Calculated properties

[r2SCAN meta-GGA] a-InGaZnO4 at a low density of 5.53 g/cm³, Ga atom (neighbours O at 1.86, 1.86 and 1.89 Å; nearest metal Zn at 3.18 Å; 1.78 Å from the defect) with the most spin in its sphere at an O vacancy (charge +1; the missing O was bonded to 2 In and 1 Ga; nearest metals Ga at 1.8 Å, In at 2.4 Å, In at 3.0 Å, Zn at 3.1 Å and In at 3.4 Å) (remark: a learned potential made the glass; it may ionize in a larger cell; this form is never the stable one in HSE06): site-projected s spin magnetisation (PAW sphere) = 0.119 electrons, l = 1 projected spin population in the atom's PAW augmentation sphere = 0.096 electrons, d contribution to the atomic spin moment inside the PAW sphere = 0.008 electrons